First-principles data

## BiTeCl [P63mc]
r2SCAN+rVV10 results
ε(0): 24.1

## Ba3OBr4 [Amm2]
r2SCAN results
calculated density: 4.58 g cm⁻³
energy above the lowest-energy combination of other phases: 171 meV/atom
cohesive energy per atom: 4.30 eV/atom

## Th2Te5 [I4/mmm]
r2SCAN+rVV10, from the optical spectrum results
ωp,intra: 4.38 eV

## TaGe2 [I4/mmm], element: Ta
r2SCAN+rVV10 results
main component Vzz of the tantalum EFG tensor: 3.95 10²¹ V/m²
EFG asymmetry parameter η at Ta: 0.00
¹⁸¹Ta NQCC: 302.83 MHz
frequency of the uppermost line in the ¹⁸¹Ta NQR spectrum: 64.89 MHz

## YRuAsO [P4/nmm]
PBEsol results
smallest principal value of the phonon-limited resistivity tensor at 300 K: 18.91 uOhm cm
maximum-to-minimum directional resistivity ratio: 56.88
resistivity due to phonon scattering at 77 K, calculated with Ziman's formula: 4.64 uOhm cm
phonon-limited temperature coefficient of resistivity α (300 K): 0.36 % per K
τ_Drude(300 K): 22.3 fs
unscreened plasma energy ħω_p calculated with the PBEsol functional: 2.79 eV

## Ag2PbSnTe3 [Pnma]
r2SCAN+rVV10 results
V/N: 30.6 Å³/atom

## SrIrP [P213]
r2SCAN results
calculated density: 8.09 g cm⁻³
energy above the lowest-energy combination of other phases: -147 meV/atom
cohesive energy per atom: 5.23 eV/atom
electronic DOS g(EF): 0.21 per eV per atom

## Be3Al3C3N [R-3m]
r2SCAN results
calculated density: 2.85 g cm⁻³
energy above the lowest-energy combination of other phases: 79 meV/atom
cohesive energy per atom: 5.43 eV/atom
electronic DOS g(EF): 0.06 per eV per atom